crystal; space group; measured; method; result
Au2LaGe2; I4/mmm; -; DFT (r2SCAN); "D_calc 10.75 g/cm3; energy relative to the most stable decomposition products -19 meV/atom; atomization energy per atom 4.34 eV atom⁻¹; DOS(EF) 0.27 per eV per atom"
TlInTaWO6; Imma; -; DFT (r2SCAN); "D_calc 8.78 g/cm3; energy relative to the most stable decomposition products 76 meV/atom; atomization energy per atom 5.88 eV atom⁻¹; DOS(EF) 0.23 per eV per atom"
LiGaSe2; P3m1; LiGaSe2 (Pna21): density 4.24 g/cm³ (single crystal, calculated from X-ray cell); r²SCAN+rVV10; "D_calc 4.25 g/cm3; atomization energy per atom 3.44 eV atom⁻¹"
In2Ni2Mn; P-3m1; -; DFT (r2SCAN); "D_calc 8.14 g/cm3; energy relative to the most stable decomposition products 50 meV/atom; atomization energy per atom 3.65 eV atom⁻¹; DOS(EF) 0.36 per eV per atom"
GaCu3; P63/mmc; -; r²SCAN+rVV10; "D_calc 9.02 g/cm3; energy relative to the most stable decomposition products -4 meV/atom; atomization energy per atom 3.97 eV atom⁻¹; DOS(EF) 0.30 per eV per atom"
RuSc4Br6; Pbam; -; r²SCAN+rVV10; "D_calc 4.06 g/cm3; energy relative to the most stable decomposition products 46 meV/atom; atomization energy per atom 4.50 eV atom⁻¹"
Hf5Sc3YGe8Se24; Cm; -; r²SCAN+D4; "D_calc 5.82 g/cm3; energy relative to the most stable decomposition products 40 meV/atom; DOS(EF) 0.16 per eV per atom"
Ta2Hf3Ba4Cs2O16; I4/mmm; -; DFT (r2SCAN); "D_calc 7.83 g/cm3; energy relative to the most stable decomposition products 7 meV/atom; atomization energy per atom 6.67 eV atom⁻¹"
VBO4; I-4; -; DFT (r2SCAN); "D_calc 2.48 g/cm3; atomization energy per atom 6.19 eV atom⁻¹"
Sn6CeLa; Fm-3m; -; DFT (r2SCAN); "D_calc 7.62 g/cm3; energy relative to the most stable decomposition products 9 meV/atom; atomization energy per atom 3.97 eV atom⁻¹; DOS(EF) 0.72 per eV per atom"
YLa4ON4; Cm; -; r²SCAN+rVV10; "D_calc 6.86 g/cm3; energy relative to the most stable decomposition products 30 meV/atom; atomization energy per atom 6.34 eV atom⁻¹; DOS(EF) 0.18 per eV per atom"
Ge7As5; Pbam; -; DFT (r2SCAN); "D_calc 4.14 g/cm3; energy relative to the most stable decomposition products 14 meV/atom; atomization energy per atom 3.49 eV atom⁻¹"
Pt4Br7F9; P2; -; rev-vdW-DF2; "D_calc 6.89 g/cm3; energy relative to the most stable decomposition products 42 meV/atom"
PtSbAs; P213; -; r²SCAN+rVV10; "D_calc 10.72 g/cm3; energy relative to the most stable decomposition products 18 meV/atom; atomization energy per atom 4.54 eV atom⁻¹"
Ga2Zn4Mg2LiNaO10; P21; -; DFT (r2SCAN); "D_calc 4.49 g/cm3; energy relative to the most stable decomposition products 35 meV/atom; atomization energy per atom 4.35 eV atom⁻¹"
Cu4LaSr; P6/mmm; -; DFT (r2SCAN); "D_calc 6.20 g/cm3; atomization energy per atom 3.66 eV atom⁻¹; DOS(EF) 0.674 per eV per atom"